First-principles data

r2SCAN+rVV10 predicts that an orthorhombic (Pca2_1) Hf₀.₅Zr₀.₅O₂(001) ferroelectric capacitor with Ti-terminated TiN(111) electrodes at zero bias (8 cation planes thick, ordered alloy, rock-salt TiN strained to fit the film, abrupt single-domain model, polarization counted from cubic fluorite, with Ti in place of all the outermost cations at its top interface, polarized away from the top interface, at the interface that the polarization points toward) (remark: not checked against measurements; the film became distorted at an interface; the film reconstructed here) has an areal number density of film Zr to electrode Ti contacts of 13.9 per nm², a minimum d(Zr–Ti) across the interface (film Zr, electrode Ti) of 2.89 Å and a mean contact distance d(Zr_film–Ti_electrode) of 3.37 Å.